Computed values

Crystal & System & Method & Remark & Spin-down (minority) shift on doping of the lowest branch of the split conduction band edge [eV] & Minority-spin CB edge spectral weight in the lowest split component [%] & Doping-induced energy shift of the second-lowest CBM sublevel, minority spin [eV] & Minority-spin spectral weight of the second-lowest level of the split conduction band edge [%] & Minority-spin doping-induced shift of the third-lowest split conduction band edge level [eV] & Third-lowest split CB-edge level spectral weight, minority spin [%] \\
\hline
heavily carbon-doped InAlP$_{2}$ (P-4m2) with 12.5% aluminum-site substitution (1.4×10²¹ cm⁻³) & ordered alloy, periodic array of neutral dopants, at the undoped r2SCAN lattice, site symmetry m, no spin-orbit coupling & HSE06 on r2SCAN geometries & not checked against measurements; another form is close in energy, and other methods may prefer it; the conduction band edge is ill-defined & -0.632 & 16 & -0.002 & 16 & 0.195 & 33 \\